Calculated properties

According to vdW-DF-cx, HfAgInSn (Pmmm) has a formation energy from the elements of -0.18 eV/atom.
According to SevenNet-0 (machine-learned potential), Be3ZnO4 (I-42m) has a formation energy from the elements of -2.39 eV/atom.
According to r²SCAN, Ti2NbCu3 (P-6m2) has a formation energy from the elements of 0.19 eV/atom.
At the PET-OMat-S (machine-learned potential) level, LaAu4 (I4/mmm) shows a formation energy from the elements of -0.60 eV/atom.
According to GGA-PBEsol, Ga2Al2NSb3 (R3m) has a formation energy from the elements of 0.08 eV/atom.
According to HSE, MgPt2In (P4/mmm) has a formation energy from the elements of -0.84 eV/atom.
According to WC, SrTiF6 (Fm-3m) has a formation energy from the elements of -3.64 eV/atom.
At the vdW-DF3-opt1 level, PbMgSnHgTe4 (P2/m) shows a formation energy from the elements of -0.36 eV/atom.